DFT results

1. single HF molecule on freestanding monolayer h-BN with a pore formed by removing one N atom and its three neighbors and replacing the 6 edge atoms with O: rev-vdW-DF2 on r2SCAN+rVV10 geometries (remark: r2SCAN+rVV10 missed its lab check on the few such cases measured; partly strain, at r2SCAN+rVV10's lattice constant) permeation transition-state energy relative to the gas phase 0.22 eV, activation barrier E$_{a}$ for the physisorbed species to penetrate the sheet 0.63 eV